Computed values

Compound & Symmetry & Case & Theory & Result \\
\hline
HfFePdAl & I-4m2 & - & PBEsol+DMFT & largest lasting moment of a d shell in the paramagnet 0.784 μB; largest instantaneous moment of a d shell 1.810 μB \\
Pd5Sn(010) surface & No. 65 & 11.4 Å film & HISS & calculated band gap 0.00 eV \\
ordered Cd0.5Zn0.5S(110) surface & No. 122 & 7.9 Å film & HSE06 & calculated band gap 3.05 eV \\
Y2Se3 (yttrium(III) selenide) & No. 70 & (001) slab, 12.1 Å film & SG4 & ionization potential 5.10 eV \\
TaNbN & P-3m1 & Zr substituting for Nb, 1 in 8 & r2SCAN+SOC & density of states within about 0.4 eV of the Fermi level 0.424 states/eV per atom \\
Ru3Co & P63/mmc & - & vdW-DF-C09 & density of states within about 0.2 eV of the Fermi level 0.946 states/eV per atom \\
Be2CdZn2Se5 & No. 160 & neutral beryllium interstitial, 40-atom cell & HSE06 & largest shift of a host atom 1.670 Å \\
Pt5Ag4 & No. 139 & - & PBEsol & volume 15.6 Å³ per atom \\
Ba4Zn3F14 & No. 189 & - & SevenNet-0+D3(BJ) (machine-learned potential) & volume 15.9 Å³ per atom \\
FeCo5Ni12 & No. 65 & - & MEAM (force field) & shear modulus (Hill average) 91.21 GPa; Young's modulus (Hill average) 237.3 GPa; Poisson's ratio (Hill average) 0.301; longitudinal speed of sound in a polycrystal 6.027 km/s; transverse speed of sound in a polycrystal 3.216 km/s; elastic Debye temperature 480.4 K \\
La2Pd6B(0001) surface & No. 166 & 5.1 Å film & r2SCAN+SOC & density of states within about 0.2 eV of the Fermi level 0.361 states/eV per atom \\
In4GaAs2Sb3 & Imm2 & (100) surface, 6.7 Å film & r2SCAN & electron affinity 4.42 eV \\
CdGePAs & C2 & In substituting for Ge, 1 in 10 & HSE06 & substitution energy 0.58 eV \\
Fe3Co4Al & No. 123 & substitutional gallium impurity at the aluminum site, 1 in 4 & r2SCAN & density of states within about 0.4 eV of the Fermi level 0.226 states/eV per atom; spin polarisation near the Fermi level 28.50 %; net spin moment of the cell 59.85 μB; largest spin moment on one atom 3.084 μB \\
RbLi2F3 & I4/mmm & - & HISS & calculated band gap 10.45 eV \\
RhNiZn2 & P4/mmm & neutral Zn-on-Rh antisite, 32-atom cell & OFR2 & density of states within about 0.4 eV of the Fermi level 0.342 states/eV per atom \\